Computed values

With r²SCAN, we obtain for Sr2GaTiS5 [Cmc21, #36] a band center ε_3p − E_VBM of occupied S states of -3.46 eV.
With r²SCAN+rVV10, we obtain for Nb2AsS10 [P21212, #18] a band center ε_3p − E_VBM of occupied S states of -3.70 eV.
With r²SCAN, we obtain for AgMnZrS4 [Imma, #74] a band center ε_3p − E_VBM of occupied S states of -3.09 eV.
With r²SCAN+rVV10, we obtain for SiC3H9Cl [P21/m, #11] a band center ε_3p − E_VBM of occupied Cl states of -1.39 eV.
Calculations on TlNiCl3 [P63/mmc, #194] with r²SCAN+U yield a band center ε_3p − E_VBM of occupied Cl states of -1.74 eV.
With r²SCAN+rVV10, we obtain for K6EuI8 [Fm-3m, #225] a band center ε_5p − E_VBM of occupied I states of -3.59 eV.
Calculations on Cs3RbNp2Se6 [C2/m, #12] with r²SCAN+rVV10 yield a band center ε_5f − E_VBM of occupied Np states of -0.88 eV, a 4p-projected electron count per Se site in the occupied bands of 4.8 and a band center ε_4p − E_VBM of occupied Se states of -1.53 eV.
With r²SCAN+rVV10, we obtain for CaCuSbTe3 [P21/m, #11] a band center ε_5s − E_VBM of occupied Te states of -11.44 eV, a 5p-projected electron count per Te site in the occupied bands of 4.7 and a band center ε_5p − E_VBM of occupied Te states of -2.94 eV.